Calculated properties

At the r2SCAN level, brittle cleavage on a (111) plane containing an interstitial hydrogen layer in Cu (space group Fm-3m) (H coverage of the plane 18.09 atoms nm⁻² or 1 per primitive 1×1 cell, no net cell charge, cleavage through a 2.06 Å interlayer gap) shows a rigid-body separation energy E_sep at a crack opening of 0.25 Å of 0.190 J/m^2, a rigid-body separation energy E_sep at a crack opening of 0.45 Å of 0.486 J/m^2, a rigid-body separation energy E_sep at a crack opening of 0.51 Å of 0.582 J/m^2, a rigid-body separation energy E_sep at a crack opening of 0.65 Å of 0.802 J/m^2, a rigid-body separation energy E_sep at a crack opening of 0.9 Å of 1.155 J/m^2 and a rigid-body separation energy E_sep at a crack opening of 1.4 Å of 1.630 J/m^2.

At the r2SCAN + Boltzmann transport with electron-phonon scattering level, Au3Cd (space group Pm-3m) (remark: this method missed its lab check on Hall coefficients for a constant mean free path) shows an ordinary R_H at 295 K (low-field limit, negative if electron-like) of -0.497 ×10⁻¹⁰ m³/C and a phonon-limited μ_H(295 K) of 8.0 cm²/Vs.

At the r2SCAN+rVV10 level, SiMe3Cl adsorbed on bare bixbyite Y2O3(111) (intact molecule, surface coverage 0.52 nm^-2) (remark: at best metastable, as a reacted form is lower in r2SCAN+rVV10) shows a min. d(Cl–Y), adsorbate Cl to surface Y of 3.10 Å, a largest-magnitude change in Si-Cl bond length on adsorption (signed) of 0.099 Å and a largest-magnitude change in Si-C bond length on adsorption (signed) of -0.013 Å.

At the transition-state theory on optB88-vdW//r2SCAN+rVV10 level, the reaction RuO4 → RuO3* + O* at a full inhibitor layer of acetylacetone (enol) (bound by Hacac → C5H7O2* + ½ H2; 2.5 per nm²) on bare Ru(0001) (1.57 nm² cell, gas at 10 Pa) (remark: not checked against measurements; its electronic state is in doubt; the inhibitors move aside, over an unknown barrier; with estimated vibrations) shows a log10 of the net turnover frequency in s⁻¹ at 150 °C, neglecting competing reactions of 4.3, a log10 of the net turnover frequency in s⁻¹ at 250 °C, neglecting competing reactions of 4.3 and a log10 of the net turnover frequency in s⁻¹ at 350 °C, neglecting competing reactions of 4.2.

At the HISS level, an interstitial ruthenium atom (Ru_{i}) in baddeleyite-type HfO2 (spin-polarized, total moment 2 μB at charge state +2 and 1 μB at charge state +1) (remark: the spin is unsure; the host also self-traps holes; such barriers missed their lab check, and real ones can be far lower) shows a height of the crossing point above the initial-state minimum in the configuration coordinate diagram, hole capture at q = +1 of 1.57 eV and a ΔE_b for h⁺ capture (Marcus), initial charge state +1 of 1.54 eV.

According to r2SCAN+rVV10, tetragonal (P4mm) PbZr0.5Ti0.5O3(001) sandwiched between short-circuited Cu(001) electrodes (17 cation planes thick, ending in (Zr,Ti)O2, ordered alloy, fcc Cu strained to fit the film, abrupt single-domain model, planes counted from the interface that the polarization points away from) (remark: not checked against measurements) has an average atoms-in-molecules (AIM) charge per cation in cation layer 13 of 2.47 e, an average atoms-in-molecules (AIM) charge per cation in cation layer 14 of 1.40 e, an average atoms-in-molecules (AIM) charge per cation in cation layer 15 of 2.47 e, an average atoms-in-molecules (AIM) charge per cation in cation layer 16 of 1.39 e and an average atoms-in-molecules (AIM) charge per cation in cation layer 17 of 2.28 e.

At the optB88-vdW on rev-vdW-DF2 geometries level, an ordered monolayer of the amine C12H27N (R-NH2 → RNH2*, R = dodecyl) on clean (100) facet of TiN (4.48 molecules/nm², 2 per cell) (remark: this kind of calculation missed its lab check; such changes were mostly too negative; noisy by about 0.05 eV) shows a ΔΦ of -1.65 eV.

At the r2SCAN+rVV10 level, one He atom in amorphous SiOCN containing 11 atomic percent hydrogen (modeled as Si40O40N18C10H14) (bottleneck in one cell, ring of 11 Si + 2 C + 2 N + 7 O, center 2.25 Å from the closest atom of the pristine glass, closest contact d(He–H) = 2.28 Å) (remark: not checked against measurements; the glass is a bond-switching model) shows a permeation barrier (highest point on the lowest-barrier path through the glass, relative to the free gas) of 0.02 eV, a diffusion activation energy E_D (maximum along the most favourable pathway through the glass, measured from the most stable site) of 0.06 eV and a zero-point vibrational energy correction to the permeation barrier height of 0.03 eV.

According to rev-vdW-DF2, BHOC(CH3)(CHC(CH3)(O))* on Mo(111) has a net adsorbate charge (Bader partitioning of the electron density) of -1.63 e, an adsorbate-induced work function change, one adsorbate per 1.2 nm² of -0.37 eV and a largest harmonic frequency of the adsorbed species of 3058 cm^-1.

At the r2SCAN level, NaMo6Se8 (space group R-3) (relaxed using the r2SCAN functional) shows a Fermi velocity averaged over the Fermi surface of 1.75 ×10⁵ m/s.

At the scalar-relativistic r2SCAN level, a single gas-phase pair of neutral Ge and Ag atoms (lowest electronic state obtained, classical binary collision, repulsive part of the potential only, energy in the centre-of-mass frame) (remark: not checked against measurements) shows a transport cross-section σ_tr at E = 100 eV of 4.40 Å², a transport cross-section σ_tr at E = 300 eV of 2.87 Å², a transport cross-section σ_tr at E = 1000 eV of 1.56 Å² and a transport cross-section σ_tr at E = 3000 eV of 0.827 Å².

At the r2SCAN+rVV10//rev-vdW-DF2 level, SiF2CH3* → CH3* + SiF2* on Si-terminated C54-TiSi2(111) (remark: the same calculation in rev-vdW-DF2 missed its lab check) shows an activation energy from the adsorbed reactant of 0.75 eV.

According to PBE0-D3(BJ)//ωB97X-D3(BJ), the gas-phase electron-impact dissociative ionization VO(OH)2 + e⁻ → O⁺ + V(OH)2 + 2e⁻ (remark: not checked against measurements) has a thermochemical threshold at 0 K of 19.56 eV.

According to B2GP-PLYP-D3(BJ)//ωB97X-D3(BJ), the gas-phase dissociative electron attachment e⁻ + IrI(CO)3 → IrI(CO)2⁻ + CO (remark: not checked against measurements) has a thermochemical threshold at 0 K of -0.65 eV.

According to RPBE, Co-doped Σ11 (113)[1-10] symmetric tilt grain boundary in fcc Rh (one segregated atom for every 0.84 nm² of boundary) (remark: the same calculation in r2SCAN missed its lab check) has an E_seg at the most favorable segregation site, relative to a substitutional site in bulk Rh (negative if bound) of -0.08 eV.

According to r2SCAN on r2SCAN+rVV10 geometries, a vacuum-separated HfO2 (001) slab containing 6 cation planes and constructed from the non-centrosymmetric orthorhombic structure (space group Pca2_1) (polar axis c, 1×2 cell, with 2 × (OH⁻ added on the positive face and H⁺ added on the negative face), doped with 1 Y for Hf and 1 interstitial H per 52 Å² cell, dopants in the outermost cation layer at the polarization's positive face) (remark: not checked against measurements) has a solution energy (taking up bixbyite Y2O3 and H2O and giving off monoclinic HfO2) of -1.277 eV per Y.

According to rev-vdW-DF2, an ordered monolayer of the carboxylic acid C13H23F3O2 (R-COOH → RCOO* + H*, R = 12,12,12-trifluorododecyl, H* on a surface anion) on bare (0001) surface of α-Al2O3 (3.41 molecules/nm², 2 per cell) (remark: this kind of calculation missed its lab check) has a coating thickness t (highest atom of the surface before coating to highest atom of the monolayer, H ignored) of 13.6 Å.

At the ωB97M-V//ωB97X-D3(BJ) level, gaseous ZnHEt (name: ethylhydridozinc) (remark: not checked against measurements) shows a vertical IP of 9.42 eV and an adiabatic IP of 8.78 eV.

According to a collision-limit estimate on PBE0-D3(BJ), the gas-phase reaction PMe2(iPr) → PMe2 + iPr (remark: not checked against measurements) has a log10 of an upper bound on the high-pressure rate constant in s⁻¹ at 200 °C of -9.8, a log10 of an upper bound on the high-pressure rate constant in s⁻¹ at 300 °C of -4.6 and a log10 of an upper bound on the high-pressure rate constant in s⁻¹ at 400 °C of -0.9.

According to PBEsol, substitutional tin on the aluminum site (Sn_{Al}) in AlAs (defect charge of +1) has a Sn self-force constant (same in all directions) of 10.6 eV/Å².

At the a collision-limit estimate on PBE0-D3(BJ) with Lindemann falloff level, the gas-phase reaction Ru(dmpd)2 → Ru(CH3C(CH2)CHC(CH2)CH2)(dmpd) + H (dmpd: 2,4-dimethylpentadienyl) (remark: not checked against measurements) shows a log k upper limit (base 10, k in s⁻¹) at 300 °C and 100 Pa N2 of -17.0.

According to r2SCAN, substitutional zirconium on the silicon site (Zr_{Si}) in beta-Si3N4 (space group P63/m) has a nearest-neighbor Zr-N distance (charge state 0) of 2.00 Å, a displacement of Zr from the lattice site in charge state 0 of 0.16 Å, a nearest-neighbor Zr-N distance (charge state -1) of 2.02 Å, a displacement of Zr from the lattice site in charge state -1 of 0.32 Å, a nearest-neighbor Zr-N distance (charge state -2) of 2.02 Å and a displacement of Zr from the lattice site in charge state -2 of 0.34 Å.

At the HSE06 on r2SCAN geometries level, an O atom (bonded to 4 In; 3.74 Å from the defect) at interstitial H (charge +1; as a hydroxyl; nearest metals In at 2.6 Å, In at 2.6 Å, In at 2.7 Å, In at 2.8 Å and Zn at 3.5 Å) in amorphous In-Ga-Zn oxide (In:Ga:Zn = 5:1:6) (remark: such values missed their lab check; a learned potential made the glass; includes a lasting rearrangement of the glass) shows a ¹⁷O NMR quadrupolar coupling parameter C_Q of 2.29 MHz.

According to DLPNO-CCSD(T)/CBS//B3LYP-D4 plus ωB97M-V/SMD solvation, HO2⁻-induced Si–O scission in SiF3-OSiH3 (a cluster mimicking SiO2) in aqueous medium via a pathway that preserves the reagent's O–O bond (3 additional explicit H₂O, etchant at 1 mol L⁻¹, associative reaction path) (remark: this method missed its lab check; the change with temperature is unreliable) has a log10 of the Eyring rate constant per bond (s⁻¹) at 80 °C and 1 M etchant of 1.5.